Ga-Zn-O in the amorphous phase (Ga:Zn at. ratio 2:1), Zn atom (bonded to 4 O at 1.91 to 2.09 Å) (the higher in coupling of 2 such), defect-free, quenched sample 3 by r2SCAN with semicore states (remark: such values missed their lab check; a learned potential made the glass) -> QCC C_Q for Zn-67 25.0 MHz
amorphous In-Zn oxide (In:Zn = 5:1), In atom (neighbours O at 2.04, 2.08, 2.32, 2.38 and 2.52 Å; H at 1.87 Å; nearest metal In at 3.09 Å; 1.87 Å from the defect) at interstitial H (charge -1; as H on metal; nearest metals In at 1.9 Å, In at 1.9 Å, In at 2.3 Å, In at 3.0 Å and Zn at 3.6 Å) by LAK ΔSCF on r2SCAN geometries (remark: not checked against measurements; a learned potential made the glass; usually not the lowest form at this charge; without the cell's charged background, about 0.2 eV higher per unit of positive charge) -> EB(In 3d) − ⟨EB(In 3d, defect-free film)⟩ -0.32 eV